Computed values

the reaction SiHF* → SiF* + H* on Si-terminated tetragonal MoSi2(112) was studied in rev-vdW-DF2 (remark: the surface itself rearranges), where its Si-H bond length in the transition state (breaking bond) equals 1.57 Å, its transition-state imaginary-mode wavenumber with immobile slab atoms, sign dropped equals 76 cm^-1, its net adsorbate charge at the transition state from Bader analysis equals -0.22 e and its E_ZPE(TS) − E_ZPE(IS) equals -0.04 eV.
Within rev-vdW-DF2, the loss of one H atom from adsorbed SiH3N(CH3)2 to the Co/Si-terminated CoSi(100) surface, leaving SiH2N(CH3)2* and H* (remark: it probably has a faster way to split) is found to have a Si-H bond length in the transition state (breaking bond) of 2.26 Å, a transition-state imaginary-mode wavenumber with immobile slab atoms, sign dropped of 401 cm^-1, a net adsorbate charge at the transition state from Bader analysis of -0.20 e and an E_ZPE(TS) − E_ZPE(IS) of -0.06 eV.
the reaction of adsorbed Si2H6 with adsorbed Cl to form adsorbed SiH3SiH2 and adsorbed HCl on the Si-terminated (111) facet of NiSi2 was studied in rev-vdW-DF2, where its Si-H bond length in the transition state (breaking bond) equals 1.88 Å, its d(H–Cl) at the transition state for the incipient bond equals 1.59 Å, its transition-state imaginary-mode wavenumber with immobile slab atoms, sign dropped equals 842 cm^-1, its net adsorbate charge at the transition state from Bader analysis equals -0.27 e and its E_ZPE(TS) − E_ZPE(IS) equals -0.12 eV.
the reaction SiH2Cl* → SiHCl* + H* on Ru(0001) was studied in rev-vdW-DF2, where its Si-H bond length in the transition state (breaking bond) equals 2.21 Å, its transition-state imaginary-mode wavenumber with immobile slab atoms, sign dropped equals 344 cm^-1, its net adsorbate charge at the transition state from Bader analysis equals 0.11 e and its E_ZPE(TS) − E_ZPE(IS) equals -0.01 eV.
the reaction SiHCH3* → SiCH3* + H* on Si-terminated C54-TiSi2(111) was studied in rev-vdW-DF2, where its Si-H bond length in the transition state (breaking bond) equals 2.35 Å, its transition-state imaginary-mode wavenumber with immobile slab atoms, sign dropped equals 448 cm^-1, its net adsorbate charge at the transition state from Bader analysis equals -0.43 e and its E_ZPE(TS) − E_ZPE(IS) equals -0.08 eV.
Within rev-vdW-DF2, SiH3N(CH3)2* dissociation to SiH2N(CH3)2* + H* over the Ru/Si-terminated CsCl-type RuSi(110) slab (remark: the saddle has no imaginary mode on a rigid slab; it probably has a faster way to split) is found to have a Si-H bond length in the transition state (breaking bond) of 2.74 Å, a net adsorbate charge at the transition state from Bader analysis of -0.16 e and an E_ZPE(TS) − E_ZPE(IS) of -0.07 eV.